| Formula | Symmetry | Functional | Result |
|---|---|---|---|
| Hf6FeIn2 | P-62m | r2SCAN | states at the Fermi level per eV per atom of its element (Hf 5d) 0.97; states at the Fermi level per eV per atom of its element (Fe 3d) 0.55; states at the Fermi level per eV per atom of its element (In 5s) 0.018; states at the Fermi level per eV per atom of its element (In 5p) 0.22 |
| K2AgMnBr5 | Cmc2_1 | r2SCAN+U+rVV10 | nearest neighbours (Mn–Br) 2.60 Å; nearest neighbours (Ag–Br) 2.64 Å; nearest neighbours (K–Br) 3.18 Å |